Simulation summary

Task: estimate the GGA-PBEsol result for boron at the phosphorus position (8-fold site) in NiZrP2 (space group P4/nmm) (sublattice concentration 1/16).
Answer: substitution energy 1.65 eV

Q: What does r2SCAN+SOC give for antimony at the selenium position in CrSeI (space group P21/m) (sublattice concentration 1/8)?
A: The net spin moment of the cell is 23.07 μB, the largest spin moment on one atom is 3.228 μB and the largest orbital moment on one atom, in size is 0.015 μB.

Task: estimate the GGA-PBEsol result for a neutral Sn vacancy (site 2 of 4) in MgLa2Sn9 (space group P4/mmm) (24-atom cell, from the pure elements).
Answer: formation energy 1.25 eV

Task: estimate the GGA-PBEsol result for tin at the indium position in Zr2InC (space group R-3m) (sublattice concentration 1/7).
Answer: density of states within about 0.4 eV of the Fermi level 0.328 states/eV per atom